Q: What does r²SCAN+rVV10 give for an unsupported (101) nanosheet comprising 12 cationic layers of orthorhombic Pca21-HfO₂ (polarization along c, 1 F⁻ adsorbed on the positive surface and 1 O replaced by F on the negative surface per 36 Å² cell) (remark: not checked against measurements)?
A: The mean bond length in cation plane 7 from the P+ surface is 2.131 Å, the mean bond length in cation plane 8 from the P+ surface is 2.130 Å, the mean bond length in cation plane 9 from the P+ surface is 2.128 Å, the mean bond length in cation plane 10 from the P+ surface is 2.129 Å, the mean bond length in cation plane 11 from the P+ surface is 2.127 Å and the mean bond length in cation plane 12 from the P+ surface is 2.046 Å.

Q: What does r²SCAN+rVV10 give for an unsupported (011) nanosheet comprising 8 cationic layers of orthorhombic Pca21-Hf₀.₅Zr₀.₅O₂ ([001] polar axis, Hf and Zr on alternating atomic planes, H₂O adsorbed on both surfaces at 2 per 37 Å² each) (remark: not checked against measurements; it may have no barrier to the lower form; only metastable)?
A: The mean bond length in cation plane 7 from the P+ surface is 2.127 Å and the mean bond length in cation plane 8 from the P+ surface is 2.125 Å.